compound, symmetry, system, method, remark, ionization potential [eV]
scheelite-type O4ScV, I41/a, "(101) facet, 4.4 Å thick layer", PBEsol, -, 7.38
beryllium thallium chloride (BeTlCl3), C2/m, "(110) facet, 13.5 Å thick layer", r²SCAN+SOC, -, 7.25
O3SiV, C2/c, "(001) facet, 7.4 Å thick layer", r²SCAN+D3(BJ)-ATM, not the ground state, 4.09
zirconium tin telluride (ZrSnTe4), Imma, "(110) facet, 11.2 Å thick layer", PBEsol, -, 5.19
Hf2N2O, P21/m, "(010) surface, 6.8 Å film", r²SCAN, -, 4.43
Sr4CaO5, I4/m, "(001) surface, 7.6 Å film", r²SCAN, -, 3.80
HPbOI, Pnma, "(010) surface, 10.4 Å film", r²SCAN, -, 5.61
LiInI4O12, -, "Ti substituting for I (site 2 of 2) in a sheet, 1 in 8", r²SCAN+D3(BJ)-ATM, doubtful, 7.25
Cd2O4Si, Fddd, "(001) facet, 14.8 Å thick layer", PBEsol, -, 6.82
Sr2GeNAs, P21/m, "(010) surface, 3.9 Å film", PBEsol, -, 3.61
As2In5PSb2, I-4m2, "(100) facet, 8.8 Å thick layer", TM, -, 4.64
AcCsSSe, R3m, "(11-20) facet, 4.5 Å thick layer", PBEsol, -, 4.58
Si3Ge2Sn, Cm, "(010) surface, 8.0 Å film, hydrogen-capped", HSE06, -, 4.90
tin zinc oxide (SnZnO2), Pm, "(010) facet, 15.3 Å thick layer", HSE06, -, 4.66
GaIn4P4Sb, Imm2, "(100) facet, 8.4 Å thick layer", HSE12s+SOC, -, 4.94
ordered Hg0.5Zn0.5Se, -, "(100)-oriented film, ~11 Å thick ({10-10} of the parent hexagonal lattice), outermost Se replaced by Te", PBEsol, -, 4.85
As2B5PSb2, Imm2, "(010) facet, 6.9 Å thick layer", HISS, -, 5.52
S3Sb2, -, ultrathin sheet, r²SCAN+rVV10, -, 5.68
Se2Te, C2/m, "ultrathin sheet, thickness of 4 layers", HSE06+D3, -, 5.26
CaBiO2I, Cmcm, "(110) surface, 15.7 Å film", PBEsol, -, 5.24
KRbS4Sb2, C2, "(100) facet, 15.2 Å thick layer", HISS, -, 5.25
CdZn3S2Te2, P3m1, "(11-20) surface, 4.1 Å film", r²SCAN+SOC, -, 5.89
MgLa2NbO6, R-3, "(11-20) surface, 5.7 Å film", r²SCAN, -, 3.13
rubidium palladium oxide (Rb2PdO2), Immm, "(010) facet, 9.2 Å thick layer", HSE06, -, 3.66